HSE06 predicts that Pb on Hf's site in HfZrO4 (Cmmm) (remark: this charge state isn't settled) has a dNN(Pb–O) at q = +2 of 2.04 Å, an off-center distance of the Pb dopant, charge state +2 of 0.37 Å, a dNN(Pb–O) at q = 0 of 2.12 Å, an off-center distance of the Pb dopant, charge state 0 of 0.00 Å, a dNN(Pb–O) at q = -2 of 2.32 Å and an off-center distance of the Pb dopant, charge state -2 of 0.01 Å.